Simulation summary

With r²SCAN+U, we obtain for Li4GeV2SiO10 (P-4m2) an electron effective mass of 5.40 mₑ. With r²SCAN+rVV10, we obtain for C8H7BF4O2Si (P-1) an electron effective mass of 19.00 mₑ. Calculations on SrCeN2 (R-3m) with r2SCAN meta-GGA yield an electron effective mass of 7.90 mₑ. With r²SCAN+rVV10, we obtain for HgGa4As4Se (R3m) an electron effective mass of 0.05 mₑ. With r²SCAN+U, we obtain for MgTaMoO6 (P42nm) an electron effective mass of 2.30 mₑ. Calculations on Ge2ON2 (Cc) with r2SCAN meta-GGA yield an electron effective mass of 0.31 mₑ. Calculations on MnFe2I6Br2 (P-3) with r²SCAN+U+rVV10 yield an electron effective mass of 13.00 mₑ. With r²SCAN+rVV10, we obtain for Cs2ReBr6 (Fm-3m) an electron effective mass of 1.90 mₑ. Calculations on KNpCl6 (P-31c) with r²SCAN+rVV10 yield an electron effective mass of 8.70 mₑ. Calculations on Na5CaBr7 (Cmcm) with r²SCAN+rVV10 yield an electron effective mass of 1.10 mₑ. With r²SCAN+U, we obtain for Na2SrU2O7 (I4/mmm) an electron effective mass of 5.60 mₑ. With r²SCAN+rVV10, we obtain for Rb4AuCl3 (Cmmm) an electron effective mass of 0.87 mₑ. With r²SCAN+rVV10, we obtain for KIn2I3 (I4/mmm) an electron effective mass of 0.36 mₑ. Calculations on Ca3SnBr8 (R-3m) with r²SCAN+rVV10 yield an electron effective mass of 0.51 mₑ. Calculations on C4H8N2OS (P21/c) with r²SCAN+rVV10 yield an electron effective mass of 2.90 mₑ. With r²SCAN+rVV10, we obtain for Cs3GaSe3 (P21/c) an electron effective mass of 0.33 mₑ.